[DFT-PBE] SnSeTe, isolated sheet (remark: doubtful): work function = 5.15 eV